Computed values

| formula | symmetry | case | theory | remark | result |
|---|---|---|---|---|---|
| MgSn2O3 | P2_1/m | neutral point defect V_O (next to 4 Sn), periodic cell with 24 atoms | r2SCANh | - | theoretical largest spacing between adjacent energy levels near the Fermi level 1.161 eV; theoretical ε(lowest unoccupied) − ε(highest occupied) 1.161 eV |
| NbMo | Pm-3m | (110) surface plane, 11.4 Å slab | GGA-PBE | - | electron work function 4.44 eV |
| KSrVO4 | Pnma | point defect Y_Sr, 1/4 substitution | GGA-PBE | - | unit-cell parameter a 7.514 Å; cell length b 5.946 Å; cell length c 9.949 Å; doped-site bond distance d_avg, averaged over the 7 nearest neighbours 2.473 Å; change in average atomic volume -1.363 % |
| AgGaO2 | P3m1 | (11-20) surface plane, 4.6 Å slab | LDA | - | surface energy γ 0.47 J/m² |
| BaAg2SnSe4 | I222 | (001) surface, 12.9 Å film | GGA-PBE | - | surface energy γ 0.20 J/m² |
| ScTaFeCo | P4mm | - | GGA-PBE | - | mean atomic volume 14.9 Å³/atom |
| Sn2SiGeO8 | Imm2 | - | MACE-MPA-0 (machine-learned potential) | doubtful: the cell and its end members may not have kept one structure | ΔH_mix relative to SnGeO4 (I41md) and SnSiO4 (I41md) 1.763 meV per atom |
| CoAgSb2 | P-3m1 | - | SevenNet-0 (machine-learned potential) | - | lowest zone-center optical phonon frequency (negative if imaginary) 67.98 cm-1 |
| NbMoS4 | P-6m2 | Ta substituting for Nb, 1 in 4 | r²SCAN | - | electronic density of states near the Fermi level (within about 0.4 eV) 0.340 states/eV per atom |
| TiTa3Al2C2 | P3m1 | - | r²SCAN | - | unit-cell parameter a 3.067 Å; cell length c 13.91 Å |
| MoSe2 | - | P substituting for Se in a sheet, 12.5% P | LDA | doubtful | theoretical largest spacing between adjacent energy levels near the Fermi level 1.309 eV |
| TlPF6 | R-3m | Pb substituting for Tl, under -1% of biaxial strain in the (0001) plane (on the ordered crystal's own axes), 1 in 4 | GGA-PBEsol | - | substitution energy 2.16 eV |